DFT results

[r2SCAN] Cu₂OsHf₃ (P4/mmm): cell volume per atom = 17 Å³ per atom